DFT results

| Crystal | Space group | System | Method | Remark | C nearest-neighbour distance at the dislocation core (q = -1) [Å] | Löwdin charge on C at the dislocation core in charge state -1 [e] | Lowest-energy site to core center distance (q = -1) [Å] | Percentage excess in Voronoi volume, in the pristine core, at its preferred site in charge state -1 [%] |
|---|---|---|---|---|---|---|---|---|
| gallium phosphide (GaP) | F-43m | substitutional C on the P site at the P core of a Lomer dislocation, Burgers vector 1/2⟨110⟩, line along ⟨110⟩, glide plane (001), core structure: 5/7 ring, one defect per 15.4 Å of line | r²SCAN | the crystal between the cell's cores is strongly sheared | 1.94 | -0.82 | 3.8 | -10.9 |